Formula; Space group; Method; Remark; Formation energy [eV per atom]
LiZnSeH; R-3m; HSE06 hybrid DFT; -; -0.64
AgAu2Sb; Pmmm; HSE06 hybrid DFT; doubtful: it includes the strain energy of another functional's geometry; 0.11